Computed values

Compound, Case, Functional, Remark, Nickel solute magnetic moment [μB]
Ni at the Σ9 (221)[1-10] symmetric tilt grain boundary in fcc Rh, "substituting for Rh, 1.15 solute atoms per nm²", DFT-PBEsol, the functionals differ on the solute's moment, 0.00